First-principles data

## tetragonal rubidium sodium cadmium telluride RbNaCdTe2 [I-4m2, No. 119]
PBEsol results
remark: doubtful
static dielectric constant κ: 14

## trigonal hafnium zirconium tin telluride HfZrSnTe6 [P3m1, No. 156]
optB88-vdW results
volume per atom: 33 A^3/atom

## ScGaN2 [R-3m], +2.4% uniaxial strain along [11-20]
GW (G0W0 from HSE06) results
computed lowest direct band-gap energy E_dir: 4.230 eV

## CaZrN2 [R-3m], at 12 GPa
WC results
remark: without LO-TO splitting
ω_max(Γ): 644 cm⁻¹

## tetragonal Cs4TeHI [I4mm, No. 107]
rev-vdW-DF2 results
computed E_g: 1.8 eV

## 3R-cuprous aluminate, -0.8% uniaxial strain along [11-20]
r2SCAN results
computed E_g: 2.2 eV

## monoclinic Pb5Se4Te [C2/m, No. 12], +0.75% uniaxial strain along [001]
LDA results
volume per atom: 28 A^3/atom

## PtPd2Au [P4/mmm]
PBEsol results
computed E_g: 0.0 eV